Calculated properties

- Cu<sub>2</sub>FeGaO<sub>4</sub> in P-3m1, trigonal: HSE06 magnitude of the largest Fe magnetic moment within atomic spheres 4.04 Bohr magnetons, magnitude of the largest O magnetic moment within atomic spheres 0.27 Bohr magnetons
- Ti<sub>6</sub>Ir<sub>5</sub>Pd in C2/m, monoclinic, recoil-free γ-ray resonance absorption by iridium-193: r2SCAN site-averaged isomer shift δ<sub>IS</sub> (rel. to Ir metal) 1.31 mm/s